DFT results

regular Zn-O bond near the a-Al2O3/a-InGaZn4O7 interface, 0.1 Å into the amorphous InGaZn4O7 from interface 2, total charge 0, reaction: Zn-O + H2O → Zn-OH + H-O; RPBE (remark: one path at one site in one model; the bonds that change differ from those named; an end point may not be fully relaxed; the path dips below its end; not checked against measurements); final-state energy, E_FS, with the bare neutral site and H2O in the gas phase as the energy zero 1.75 eV
HfCl4 adsorbed on α-cristobalite SiO2(101) with 4.9 OCH3 per nm², coverage 0.61 per nm², intact; r2SCAN+rVV10 (remark: distant slab atoms move, so it may depend on the cell's size); shortest Hf-O bond length between adsorbate and surface 2.28 Å; largest change in Hf–Cl bond distance upon adsorption 0.102 Å
isolated neutral S–Hg atom pair, lowest electronic state found, head-on collision, by centre-of-mass energy; scalar-relativistic LDA (remark: not checked against measurements); distance of closest approach at 1 eV 1.813 Å; distance of closest approach at 3 eV 1.716 Å; distance of closest approach at 10 eV 1.545 Å; distance of closest approach at 30 eV 1.331 Å; distance of closest approach at 100 eV 1.068 Å; distance of closest approach at 300 eV 0.839 Å
R-stacked bilayer MoS2 sliding from the AbA BcB to the AbA CaC configuration, under a vertical pressure of 8 GPa, sites lettered from the bottom, anions in capitals; DFT (LDA) (remark: not checked against measurements); single-layer 2D elastic constant C11 146.7 N/m; single-layer 2D elastic constant C12 33.5 N/m
hydrogenated silicon-rich silicon nitride (SRN, a-SiN:H, H atomic fraction 13%) represented by Si52N56H16, reaction Si-H + HF → Si-F + H2 of one molecule with one Si-H bond, at one 1.48 Å bond picked as typical, with the attacked Si bonded to 1 H, 2 N and 1 Si, and the leaving H to 1 Si; r2SCAN+rVV10 (remark: barely checked against measurements; the glass is a bond-switching model; probably about 0.2 eV too low, to judge by coupled cluster on molecules); ΔE‡ (relative to the separated gas molecule and glass) 1.27 eV; energy barrier relative to the most stable pre-reaction complex at the bond 2.07 eV
Co substituting for Al at the coincidence interface of CoAl(110) with Si-terminated 3C-SiC(111), one antisite atom per 0.90 nm², matched at 8:11 surface cells, rotated by 12.4°, SiC strained by 3.1% and -3.3%; DFT (PBEsol) (remark: not checked against measurements; an idealized interface, with no sites tried inside the SiC; the host has moments that may be an artifact; the interface was relaxed in a higher electronic state); min E_seg vs. substitutional solute in bulk CoAl (E_seg < 0: segregation favored) -0.67 eV
fully oxygen-covered TiN(111), with the O adatoms extending the N sublattice and a third of them carrying H, Ti atom (bonded to 4 Cl, and to O of the surface) of intact adsorbed TiCl4, coverage 1.08 per nm²; PBEsol ΔSCF on r2SCAN+rVV10 geometries (remark: its lab check passed, but had no case like this; an idealized termination; its calibration, in a metal, may not carry over; less sure for a transition metal in a compound); Ti 2p3/2 core-level binding energy relative to E_F (calibrated against one experimental peak) 456.01 eV
alpha-Al2O3 (space group R-3c), Pb on Al's site, charge -1, atom: O with 3 Al at 1.78 to 1.89 Å, 1 Pb at 2.19 Å and 1 O at 2.28 Å, 2.2 Å from the defect; HSE06 ΔSCF on r2SCAN geometries (remark: such values missed their lab check); change in oxygen 1s binding energy from its perfect-crystal value -1.37 eV
amorphous indium zinc oxide with an atomic In:Zn ratio of 1:1, O atom (neighbours Zn at 2.06 Å (which has 4 O), Zn at 2.07 Å (5 O), In at 2.07 Å (5 O), In at 2.19 Å (5 O); 2.52 Å from the defect) at an O vacancy (charge +2; the missing O was bonded to 3 In and 1 Zn; nearest metals Zn at 2.1 Å, In at 2.4 Å, In at 2.6 Å, In at 2.7 Å and Zn at 2.8 Å), 1 eV broadening, energy scale calibrated to ZnO's measured peak; LAK with a full core hole on r2SCAN geometries (remark: such values missed their lab check; a learned potential made the glass); rising-edge energy at 0.25 Mb in the O K-edge absorption spectrum 531.56 eV; absorption-weighted mean photon energy ⟨E⟩ at the O K edge from 528 to 548 eV 538.45 eV; location of the 1st of 4 maxima in the O K-edge absorption cross-section 534.6 eV; energy position of oxygen K-edge XANES peak 2 of 4 538.5 eV; O K-edge absorption peak energy (3rd of 4 peaks) 542.6 eV; O K-edge XANES peak energy (peak 4 of 4) 546.3 eV
amorphous mixed oxide of indium, gallium and zinc in the atomic proportions 2:1:1, In atom (neighbours O at 2.12, 2.13, 2.17, 2.17 and 2.32 Å; nearest metal Zn at 2.97 Å; 2.09 Å from the defect) with the most spin in its sphere at an O vacancy (charge +1; the missing O was bonded to 3 In and 1 Zn; nearest metals In at 2.1 Å, Zn at 2.2 Å, In at 2.3 Å, In at 2.5 Å and Ga at 3.3 Å); HSE06 on r2SCAN geometries (remark: a learned potential made the glass; it may ionize in a larger cell; this form is never the stable one in HSE06); local s spin magnetization inside the PAW sphere 0.060 electrons; l = 1 projected spin population in the atom's PAW augmentation sphere 0.036 electrons; d-orbital spin population in the atom's PAW sphere 0.008 electrons
InGaZnO4 (amorphous, low density, 5.24 g/cm³), O atom (bonded to 2 In and 2 Zn; 3.94 Å from the defect) at an O vacancy (charge +2; the missing O was bonded to 1 In, 1 Ga and 1 Zn; nearest metals Ga at 2.1 Å, In at 2.4 Å, Zn at 2.4 Å, Zn at 2.8 Å and In at 3.2 Å); DFT (r2SCAN) (remark: not checked against measurements; a learned potential made the glass; without the cell's charged background, about 0.2 eV higher per unit of positive charge; with the core hole its sign may differ); initial-state oxygen 1s core-electron binding energy minus its mean value in the film without defects 0.32 eV; initial-state ΔBE(O 1s) vs. the same atom without the defect -0.02 eV
COOH* → CO* + OH* on Co(0001); r2SCAN+rVV10//rev-vdW-DF2 (remark: not checked against measurements); reaction energy for separately adsorbed reactants and products -1.07 eV
hydrolytic cleavage of Si(OSiH3)3-CH3 (model cluster for low-k SiOCH) at its Si–C bond with the aid of NH3 in aqueous medium, 3 further explicit waters, etchant at 1 mol/L, associative path; PBE0-D3(BJ)/SMD//B3LYP-D4 (remark: this method missed its lab check); ΔG of the reactant complex vs. separated reactants (25 °C) 32.3 kJ mol⁻¹; relative Gibbs energy of TS1 (Si-O bond forming and H transfer, 25 °C, separated reactants taken as zero) 69.9 kJ mol⁻¹; Gibbs free energy change for forming the intermediate adduct from the separated reactants at 25 °C 59.3 kJ mol⁻¹; G(TS2) − ΣG(isolated reactants) for Si–C bond breaking with H transfer at 25 °C 166.7 kJ mol⁻¹; Gibbs energy ΔG of the post-reactive complex relative to the reactants at infinite separation (25 °C) -69.7 kJ mol⁻¹
wurtzite AlN (space group P63mc), B on Al's site next to a vacancy of N, charge +3, atom: Al with 4 N at 1.82 to 2.21 Å and 2 Al at 2.64 Å, 2.6 Å from the defect; HSE06 ΔSCF on r2SCAN geometries (remark: such values missed their lab check, which had only other elements); change in aluminum 2p binding energy from its perfect-crystal value 1.71 eV
EtOH adsorbed on hydroxylated anatase TiO2(001), with 4.7 terminal OH per nm², coverage 0.78 per nm², intact; r2SCAN+rVV10 (remark: not checked against measurements; the real surface's reconstruction is left out); ΔE_ads (negative means binding) -0.87 eV
Cl-atom loss on electron ionization of gaseous AlHFCl (products: AlHF⁺ + Cl + 2 e⁻); r2SCAN-D4//ωB97X-D3(BJ) (remark: not checked against measurements); 0 K thermochemical threshold energy 12.92 eV